Q: What does HSE06 hybrid DFT give for Cl3MgRb [P63/mmc, No. 194]?
A: The calculated band gap is 6.45 eV.

Task: estimate the r2SCAN+rVV10 result for GaLa4S2Te [P2/m, No. 10].
Answer: Fermi-level density of states 0.53 per eV per atom

Task: estimate the r2SCAN meta-GGA result for Co19P12Zr5 [P-62m, No. 189].
Answer: μ_0M 0.33 T and P(E_F) 46 %

Task: estimate the r2SCAN meta-GGA result for Sc4Ru2RhSn [R-3m].
Answer: formation enthalpy -0.73 eV per atom

Task: estimate the r2SCAN meta-GGA result for Ca3Cu7Ga2 [R-3m, No. 166].
Answer: formation enthalpy -0.19 eV per atom

Q: What does r2SCAN shifted to the HSE06 gap give for Ca2CuFeO3Se [P4/nmm, No. 129]?
A: The RI (long-wavelength limit) is 2.34, the ε_inf is 5.46, the n at 589 nm is 2.49, the double refraction at long wavelengths is 0.040, the 589 nm birefringence is 0.058 and the photon energy at which the direct absorption coefficient reaches 1 μm⁻¹ is 2.37 eV.

Q: What does r2SCAN meta-GGA give for Ga2LaRh2 [P4/nmm, No. 129]?
A: The interband imaginary permittivity ε″ at 3 eV is 12 and the interband imaginary permittivity ε″ at 5 eV is 5.6.

Task: estimate the r2SCAN meta-GGA result for Np4S10U [I4/m, No. 87].
Answer: modulus of the U atomic spin moment with SO coupling 1.60 μB, modulus of the Np atomic spin moment with SO coupling 2.87 μB and total spin moment (SOC included) 13.34 μB per formula unit

Task: estimate the r2SCAN meta-GGA result for PPt3Y [I4mm, No. 107].
Answer: density of states at the Fermi energy including spin-orbit interaction 0.36 per eV per atom and atomization energy per atom with SOC 5.66 eV per atom

Task: estimate the r2SCAN meta-GGA result for FePt9Sc2 [P4/mmm, No. 123].
Answer: modulus of the Fe atomic spin moment with SO coupling 3.63 μB and total spin moment (SOC included) 5.19 μB per formula unit

Q: What does r2SCAN meta-GGA give for CuGaO2 [I-42d, No. 122]?
A: The average QTAIM atomic volume of Cu is 13.1 Å^3, the average QTAIM atomic volume of Ga is 8.6 Å^3 and the average QTAIM atomic volume of O is 12.6 Å^3.

Q: What does r2SCAN meta-GGA give for Ga3HfRu4 [Pmmm, No. 47]?
A: The density of states at the Fermi energy including spin-orbit interaction is 0.74 per eV per atom.

Q: What does r2SCAN+U give for Cl12Cs7Np3O6 [I-43d, No. 220]?
A: The formation enthalpy is -2.43 eV per atom.

Task: estimate the r2SCAN meta-GGA result for Hf4In3Mo [P4/mmm, No. 123].
Answer: reflectance at 450 nm 51 %, reflectance at 550 nm 54 %, reflectance at 633 nm 56 % and reflectance at 650 nm 56 %

Q: What does r2SCAN meta-GGA give for HfNi4Pt [F-43m]?
A: The stiffness coefficient c11 is 358 GPa, the stiffness coefficient c12 is 159 GPa and the stiffness coefficient c44 is 114 GPa.

Task: estimate the r2SCAN+U result for CaCrSi2O6 [Pbca].
Answer: c-axis hole mass m_h,c 17 m0 and hole mass along the a-axis 44 m0